Computed values

At the DFT (r2SCAN) level, Ir substituting for Al in chalcopyrite AgAlS2 in I-42d (1 in 8) shows a lattice parameter a of 5.690 Å, a lattice parameter c of 10.50 Å, an average bond length at the dopant site (4 nearest neighbors) of 2.300 Å and a relative change in volume per atom of 0.084 %.